Computed values

cubic Ca<sub>6</sub>Si<sub>2</sub>ON (Fm-3m)
functional: r²SCAN
enthalpy of formation: -1.22 eV per atom

monoclinic Sc<sub>2</sub>RhGeSi (C2/m)
functional: r²SCAN
enthalpy of formation: -1.06 eV per atom

Sr2Au2Bi (Immm)
functional: r2SCAN+rVV10
enthalpy of formation: -0.81 eV per atom

Na3NiSc2O6 (C2/m)
functional: r2SCAN+U
enthalpy of formation: -2.53 eV per atom

trigonal RbTlUCl<sub>6</sub> (P-31c)
functional: r2SCAN+U
enthalpy of formation: -1.96 eV per atom

tetragonal Sn<sub>2</sub>SbSe (P4mm)
functional: r2SCAN+rVV10
enthalpy of formation: -0.21 eV per atom

C12H10Cl2N2Zn (P-1)
functional: r2SCAN+rVV10
enthalpy of formation: -0.16 eV per atom

Ba2Ni2In3 (C2/m)
functional: r²SCAN
enthalpy of formation: -0.30 eV per atom

Ba2PtGaN (P21/m)
functional: r2SCAN+rVV10
enthalpy of formation: -0.80 eV per atom

Ba2Pd6SnP (R-3m)
functional: r²SCAN
enthalpy of formation: -0.74 eV per atom

åkermanite-type Ba<sub>2</sub>MnGe<sub>2</sub>O<sub>7</sub>
functional: r2SCAN+U
enthalpy of formation: -2.51 eV per atom

monoclinic SrMg<sub>6</sub>Zn<sub>3</sub> (P2<sub>1</sub>/m)
functional: r²SCAN
enthalpy of formation: -0.10 eV per atom